r²SCAN+rVV10 gives the band of the O-H stretch of OH bonded to Hf (one mode per cell) at the reacting site after the step Hf-O-H* + AlMe3 → Hf-O-AlMe2* + CH4 (earlier: HfCl4 binds at O-H and loses Cl as HCl, then H2O replaces the grafted group's Cl with OH, releasing HCl (three times)) on α-cristobalite SiO$_2$(101) slab bearing 4.9 single silanols (≡Si-OH) per square nanometer of surface (1.6 nm² cell) (remark: not checked against measurements; the product may have lower forms) an infrared intensity per cell for polarization perpendicular to the surface of 32 km/mol.

r²SCAN+rVV10 predicts that the band of the rock of CH3 bonded to N (mixed with the rock of CH3 bonded to C; rock of CH2 bonded to C and N; the higher in wavenumber of 2 such; 3 modes per cell) at the reacting site after the step Hf(NEtMe)4 → Hf(NEtMe)3* + NEtMe* on adsorbate-free Si(100) with tilted dimers in a p(2×2) arrangement (1.2 nm² cell) (remark: not checked against measurements; the product may have lower forms) has an infrared intensity per cell for polarization perpendicular to the surface of 8.7 km/mol.